low-density a-InGaZnO<sub>4</sub> (ρ = 5.24 g/cm³), In atom (bonded to 5 O at 2.06 to 2.27 Å) (the higher in coupling of 2 such), quenched structure 5, no defects
functional: r2SCAN
remark: such values missed their lab check, which had only other elements; a learned potential made the glass
¹¹⁵In NMR quadrupolar coupling parameter C_Q: 295 MHz
EFG asymmetry parameter η: 0.73